| formula | space group | system | theory | cell parameter a [Å] | b-axis length [Å] | unit-cell edge length c [Å] | mean dopant-site bond length (CN = 4) [Å] | ΔV_atom/V_atom [%] |
|---|---|---|---|---|---|---|---|---|
| Sc2S3 | Fddd | C substituting for S (site 1 of 2), 1 in 24 | HSE | 7.367 | 10.27 | 22.39 | 2.198 | -0.741 |